{"formula": "a shorted capacitor of polar (Pca21) Hf0.5Zr0.5O2 (001) between W(110) electrodes", "case": "8 cation planes thick, ordered alloy, bcc W strained to fit the film, abrupt single-domain model, polarization counted from cubic fluorite, with W in place of all the outermost cations and 1 O added for each outermost cation at its top interface, polarized away from the top interface", "xc": "r2SCAN+rVV10", "remark": "not checked against measurements; the film became distorted at an interface", "out-of-plane polarization in the film's middle as a share of the bulk's [%]": 93}